With r2SCAN+rVV10 shifted to the HSE06 gap, we obtain for NbK2Br4Cl2 [C2/m, no. 12] a refractive index at long wavelengths of 1.93, an electronic permittivity of 3.73, a refractive index at 589 nm of 2.00, a birefringence at long wavelengths of 0.014, a birefringence at 589 nm of 0.031 and an onset of direct absorption at 1 per μm of 1.88 eV.
With r2SCAN meta-GGA, we obtain for Y6Rh5Pd [Cmmm] a states at the Fermi level per eV per atom of its element (Y 4d) of 0.37, a states at the Fermi level per eV per atom of its element (Rh 4d) of 0.47 and a states at the Fermi level per eV per atom of its element (Pd 4d) of 0.18.
With HSE06 hybrid DFT, we obtain for RbO2H2F [P-421m] a calculated least direct gap of 6.66 eV and a calculated band gap with spin-orbit coupling of 6.62 eV.
With r2SCAN+rVV10 shifted to the HSE06 gap, we obtain for AgGeH2F8 [P-1, no. 2] a refractive index at 589 nm (at 49° from a) of 1.44, a refractive index at 589 nm (at 35° from b) of 1.55 and a refractive index at 589 nm (at 28° from c) of 1.66.
Calculations on ZrSrO3 [R-3c, no. 167] with r2SCAN meta-GGA yield an electron mass (in the ab plane) of 0.84 m_e and an electron mass (along c) of 0.85 m_e.
With r2SCAN meta-GGA, we obtain for Pt4Y [Imma, no. 74] a shear modulus of 53.4 GPa, a Young's modulus of 147 GPa, a Poisson ratio of 0.37, a density of 16.8 g/cm³, a hydrostatic bulk modulus of 188 GPa and a universal anisotropy index of 0.87.
Calculations on SnCrYO6 [Cc, no. 9] with r2SCAN+U yield a field gradient Vzz (Y) of -2.34 ×10²¹ V/m², a field gradient's asymmetry (Y) of 0.91, a field gradient Vzz (Cr) of 6.50 ×10²¹ V/m², a field gradient's asymmetry (Cr) of 0.23, a quadrupole coupling size (Cr) of 23.6 MHz and a highest NQR line (Cr) of 11.9 MHz.
Calculations on Ga2ZnIr3 [P4/mmm, no. 123] with r2SCAN meta-GGA yield a mean interband ε2 from 800 to 2500 nm of 15.
Calculations on TlUOsO6 [Imma] with r2SCAN meta-GGA yield a mean spins with what they induce (Os) of 2.32 μB.
With r2SCAN meta-GGA, we obtain for Zn2Ga2Al3 [C2/m] an interband ε2 (0.5 eV) of 148, an interband ε2 (0.75 eV) of 93, an interband ε2 (1 eV) of 53, an interband ε2 (1.25 eV) of 38, an interband ε2 (1.5 eV) of 42 and an interband ε2 (2 eV) of 28.
Calculations on Ba3Au2Ga2 [Immm] with r2SCAN meta-GGA yield a mean Bader basin volume (Ba) of 31.0 Å³, a mean Bader basin volume (Au) of 38.8 Å³ and a mean Bader basin volume (Ga) of 25.7 Å³.
With r2SCAN+rVV10, we obtain for Ca2TeSe [P4/mmm] an electron mass (in the ab plane) of 0.31 m_e and an electron mass (along c) of 0.65 m_e.
Calculations on SnOF2 [Pca21, no. 29] with r2SCAN+rVV10 (remark: elastically unstable) yield an elastic constant (C44) of -5.1 GPa, an elastic constant (C55) of 89.8 GPa and an elastic constant (C66) of 7.7 GPa.
Calculations on CuYCa [I4mm, no. 107] with r2SCAN meta-GGA yield an absorption of a small sphere in water (400 to 700 nm) of 36 μm²/μm³ and an absorption of a small sphere in water (700 to 1350 nm) of 6.8 μm²/μm³.
With r2SCAN meta-GGA, we obtain for Ag8Zn3Ga2 [C2/m] a mean Bader charge (Ag) of -0.14 e, a mean Bader charge (Zn) of 0.24 e and a mean Bader charge (Ga) of 0.20 e.
Calculations on Ca3La3Au4 [Amm2] with r2SCAN meta-GGA yield a volume of 28.6 Å³/atom.
With r2SCAN+rVV10, we obtain for SnGeOF2 [C2/m] a bulk over shear modulus of 1.48, a longitudinal sound speed of 2.91 km/s, a transverse sound speed of 1.73 km/s, a mean sound speed of 1.92 km/s, a Debye temperature of 222 K and a minimum lattice thermal conductivity of 0.54 W/(m K).
Calculations on ScPdCaO4 [C2/c, no. 15] with r2SCAN meta-GGA yield a bulk over shear modulus of 2.31, a longitudinal sound speed of 6.36 km/s, a transverse sound speed of 3.33 km/s, a mean sound speed of 3.72 km/s, a Debye temperature of 476 K and a minimum lattice thermal conductivity of 1.3 W/(m K).
With r2SCAN+rVV10, we obtain for RhLa5Te4 [I4/mmm, no. 139] an interband ε2 (0.5 eV) of 36, an interband ε2 (0.75 eV) of 22, an interband ε2 (1 eV) of 7.9, an interband ε2 (1.25 eV) of 5.3, an interband ε2 (1.5 eV) of 4.7 and an interband ε2 (2 eV) of 4.2.
Calculations on Ti4CrTe8 [C2/m, no. 12] with r2SCAN+rVV10 yield a site moments (Cr) of 3.49 μB.
With r2SCAN meta-GGA, we obtain for Al2InTi3 [P4/mmm, no. 123] an electrons per atom (filled shells, Ti 3d) of 3.0, a band centre from the Fermi level (filled shells, Ti 3d) of -1.34 eV, an electrons per atom (filled shells, In 5s) of 1.0, a band centre from the Fermi level (filled shells, In 5s) of -6.34 eV, an electrons per atom (filled shells, In 5p) of 2.4 and a band centre from the Fermi level (filled shells, In 5p) of -3.23 eV.
With r2SCAN meta-GGA, we obtain for the 99Ru Mössbauer spectrum of AlRu3Si2 [P4/mmm, no. 123] a mean isomer shift against Ru metal of -0.43 mm/s.
With r2SCAN meta-GGA, we obtain for Pd15YSb4 [P4/mmm, no. 123] an absorption of a small sphere in water (400 to 700 nm) of 14 μm²/μm³ and an absorption of a small sphere in water (700 to 1350 nm) of 4.2 μm²/μm³.
Calculations on AlPdO2 [R-3m, no. 166] with r2SCAN meta-GGA yield an elastic constant (C11) of 358 GPa, an elastic constant (C12) of 112 GPa, an elastic constant (C13) of 79.2 GPa, an elastic constant (C33) of 655 GPa, an elastic constant (C44) of 54.0 GPa and an elastic constant (C14) of 3.2 GPa.